formula & symmetry & case & theory & remark & result \\
\hline
Ti(NMe2)4 adsorbed on 4H-SiC(0001), with one H on each top Si atom & - & coverage 1.02 per nm², intact & r2SCAN+rVV10 & - & d$_{min}$(H_ads···H_surf), nonbonded 2.31 Å; largest change in titanium-nitrogen bond length on adsorption -0.013 Å; largest change in carbon-hydrogen bond length on adsorption 0.012 Å \\
gas-phase ion-pair formation e⁻ + InH(NMe2) → InH⁺ + NMe2⁻ + e⁻ & - & - & B2GP-PLYP-D3(BJ)//ωB97X-D3(BJ) & not checked against measurements & thermochemical onset at 0 K 8.60 eV \\
reaction NH2* + NH* → NH3* + N* on N/Ti-terminated TiN(100) & - & - & RPBE//rev-vdW-DF2 & not checked against measurements & reaction energy at infinite separation of the adsorbed species 1.06 eV \\
reaction RhFCl(g) + e⁻ → RhCl(g) + F⁻(g) & - & - & B2GP-PLYP-D3(BJ)//ωB97X-D3(BJ) & not checked against measurements & thermochemical onset at 0 K 0.54 eV \\
substitutional F at the O site in amorphous InGaZnO$_4$ & - & E$_F$ at CBM, vs. ½F$_2$ and ½O$_2$, original O-site coordination: 1 Zn (1.91 Å) + 3 In (2.16, 2.16, 2.29 Å) & DD-PBE0 & a learned potential made the glass; not checked against measurements; one site in one model & defect formation energy E^f[X^q] for q = +1 -0.34 eV \\
Hf in place of one Ir atom 0.6 Å below the Si-terminated IrSi(011) surface & - & axes b < a < c, Hf relaxes off the site & RPBE on rescaled rev-vdW-DF2 geometries & the same calculation in rev-vdW-DF2 missed its lab check on pure metals & substitution energy of Hf for Ir relative to bulk Hf and bulk Ir 0.35 eV \\
the gas-phase reaction ZnMe2 → ZnMe + Me & - & - & PBE0-D3(BJ) & the same calculation in ωB97M-V missed its lab check & enthalpy of bond dissociation at 298 K 298.2 kJ/mol; ΔS of reaction at T = 298 K and p = 1 bar 145 J/(mol K) \\
isolated Co atom on free-standing monolayer h-BN with a 55-77 Stone-Wales defect & - & adsorbed state for incidence from below & r2SCAN+rVV10 & the atom heals the defect & electrons lost by Co according to Bader charge analysis 0.14 e; site-projected moment of Co (Hirshfeld scheme) 2.60 μ_B; net spin moment 3 μ_B; closest Co–B distance 2.01 Å \\
Cu$_2$Al$_3$ intermetallic & P-3m1, #164 & - & RPBE + defect scattering theory & not checked against measurements; defects are too plentiful for the dilute model & ρ$_0$ per at.% excess Cu (dilute limit, Cu_Al antisite, Wyckoff position 1a) 3.66 uOhm cm; dilute-limit residual resistivity increase per at.% of excess Al, off-stoichiometry accommodated by vacancies on the Cu sublattice 6.07 uOhm cm \\
α-Al2O3 & R-3c & vacancy of Al, in its lowest form at each charge & HSE & not checked against measurements & formation energy relative to the unstrained crystal at -1.5% hydrostatic volume strain, charge -3, Fermi energy at the valence band edge 148 meV; formation energy relative to the unstrained crystal at +1.5% hydrostatic volume strain, charge -3, Fermi energy at the valence band edge -162 meV; change in defect formation energy at -2% biaxial strain in the (001) plane for charge state -3, with the Fermi level at the VBM -59 meV; change in defect formation energy at +2% biaxial strain in the (001) plane for charge state -3, with the Fermi level at the VBM -706 meV; formation energy at -1% strain under [100] uniaxial stress relative to the unstrained crystal, charge state -3, energetically most favourable orientation, Fermi level at the valence band maximum -7 meV; formation energy at +1% strain under [100] uniaxial stress relative to the unstrained crystal, charge state -3, energetically most favourable orientation, Fermi level at the valence band maximum -122 meV \\
tetragonal (P42/nmc) Hf0.5Zr0.5O2 with Gd on 6.25% of the cation sites, Sc on 6.25% of the cation sites and compensating vacancies on 3.12% of the O sites & - & stress-free, one quasi-random Hf14Zr14Gd2Sc2O62 cell & HSE06 on r2SCAN+rVV10 geometries & the same calculation in r2SCAN+rVV10 missed its lab check; the polar phase is strongly distorted & energy relative to the polar orthorhombic Pca2_1 phase -0.1 meV per formula unit \\
single H atom bound to the Ru(0001) slab already carrying 1.9 C2H5C5H4 fragments per nm² & - & 1.59 nm² surface supercell & optB88-vdW//rev-vdW-DF2 & the same calculation in rev-vdW-DF2 missed its lab check on clean surfaces & formation energy relative to H$_2$(g) -0.56 eV \\